Computed values

formula & symmetry & system & method & remark & result \\
\hline
TaTiMoS6 & P3m1 & - & HSE06+D3(BJ) & - & E_f -1.25 eV/atom \\
AlRuCl6 & No. 166 & - & optB88-vdW & not the ground state & magnetic moment per atom 0.00 μ_B/atom \\
Zn4PbSSe4 & No. 160 & at the lattice parameters of CdZn4SSe4 & GW (G₀W₀@PBE) & - & calculated energy band gap 1.18 eV \\
SnBePAs & No. 24 & - & GGA-PBEsol & - & transverse elastic wave velocity in the polycrystal 3.154 km s⁻¹; Debye temperature derived from elastic moduli 379.1 K \\
RhPtNi2Ge2 & P4mm & - & GGA-PBEsol & - & bulk resistivity at room temperature 23.5 μΩ·cm \\
Cu3Ba2P & No. 25 & at the lattice parameters of Ba2Pd3P & r²SCAN & - & bulk resistivity at room temperature 45.4 μΩ·cm \\
FeLaSr2O6 & No. 225 & - & HSE & not the ground state & cell volume per atom 14.0 A^3/atom \\
Sr4GeTe5 & I4/mmm & - & GGA-PBEsol & without LO-TO splitting & highest Γ-point phonon frequency 155 cm^-1 \\